We ran r2SCAN on Nb segregated at the Σ9 (114)[1-10] symmetric tilt grain boundary in bcc Mo (most compressed Mo substitutional site, solute coverage 1/0.84 nm⁻²) (remark: this method missed its lab check) and found that its segregation energy from substitutional solution in bulk molybdenum (negative when the solute is bound) is 0.54 eV.